r²SCAN+rVV10 gives ordered HgTe₀.₂S₀.₈ (P3m1) a T_vis (daylight, 10 nm thick film) of 56 %, a LSPR quality factor −ε′/ε″ (λ = 633 nm) of 0.00, an optical reflectance for 633 nm light of 27 % and a reflectance difference between polarizations at 633 nm of 1 points.